Simulation summary

Formula	Functional	Remark	Insulator density [g/cm^3]	Insulator ε∞
amorphous Zr0.6Ge0.4O2 on Si	r2SCAN	a learned potential made the glass; this method failed its lab check	4.411	3.537
InAlAs2 covered by a-Ta2O5	r2SCAN	a learned potential made the glass; this method failed its lab check	6.855	3.909
amorphous Lu0.7Al0.3O1.5 on 4H-SiC	r2SCAN	a learned potential made the glass	7.566	3.361
GaN covered by a-Al0.6Si0.4O1.03N0.44	r2SCAN	a learned potential made the glass	2.577	2.729
amorphous Si0.8Ti0.2O1.71N0.19 on GaSb	r2SCAN	a learned potential made the glass; this method failed its lab check	2.420	2.640
amorphous Zn0.8Ta0.2O1.3 on Si	r2SCAN	a learned potential made the glass; this method failed its lab check	6.205	3.961
InAs covered by a-Be0.6Ge0.4O1.2N0.13	r2SCAN	a learned potential made the glass; this method failed its lab check	3.443	2.899
GaN covered by a-La0.7Ti0.3O1.41N0.16	r2SCAN	a learned potential made the glass	5.405	4.403
4H-SiC covered by a-Hf0.7Ti0.3O2	r2SCAN	a learned potential made the glass	7.440	4.368
1L MoS2 covered by a-LuO1.29N0.14	r2SCAN	a learned potential made the glass; this method failed its lab check	9.462	3.978
InP covered by a-Hf0.9Si0.1O2	r2SCAN	a learned potential made the glass; this method failed its lab check	8.129	3.819
1L WS2 covered by a-Zr0.9Si0.1O1.71N0.19	r2SCAN	a learned potential made the glass; this method failed its lab check	4.886	4.441
GaN covered by a-Si0.8Pr0.2O1.9	r2SCAN	a learned potential made the glass	3.205	2.525
GaN covered by a-Y0.7Ta0.3O1.54N0.17	r2SCAN	a learned potential made the glass	6.083	4.112
amorphous Ti2Y2O7 on Si	r2SCAN	a learned potential made the glass; this method failed its lab check	4.333	4.188
1L MoTe2 covered by a-Si0.9Hf0.1O2	r2SCAN	a learned potential made the glass; this method failed its lab check	2.778	2.253